Simulation summary

Task: estimate the DFT-HSE06 result for As$_\text{i}$ in cubic GaAs (net spin 1 μB at charge 0 and 0 μB at charge -1, in a metastable form at charge 0) (remark: such barriers missed their lab check, and real ones can be far lower).
Answer: Marcus barrier for valence-band hole capture by the -1 charge state 0.32 eV